First-principles data

YScSi in P4/nmm by MACE-MPA-0 (machine-learned potential) => compression modulus 68 GPa
Y2HfC3 in I4/mmm by MACE-MPA-0 (machine-learned potential) => compression modulus 136 GPa